crystal, space group, theory, σ_abs/V for a small spherical nanoparticle in water at λ = 400–700 nm [μm²/μm³], σ_abs/V for a small spherical nanoparticle in water at λ = 700–1350 nm [μm²/μm³]
PtSi, "P4/nmm, No. 129", r²SCAN, 10, 5.8